Computed values

* CdHgS2 [Cm]: Stillinger-Weber (force field) alloy formation enthalpy from the P63mc parent compounds CdS and HgS 0.060 meV per atom